Calculated properties

compound	space group	case	method	result
Ga2TeSe	P-6m2, #187	-	rev-vdW-DF2	atomic volume 27.9 A^3/atom
Cs2AuAsI6	Fm-3m, #225	-	PET-MAD-S 1.6 (machine-learned potential)	atomic volume 39.8 A^3/atom
HfSiO4	P-3m1	-	LDA	theoretical direct band gap 3.810 eV
HZO (HfZrO4)	P-4m2, #115	+3.6% uniaxial strain along [001], other dimensions held	PBEsol	lowest Γ-point phonon frequency excluding acoustic modes (imaginary reported as negative) 60.47 cm-1; average ε∞ 5.283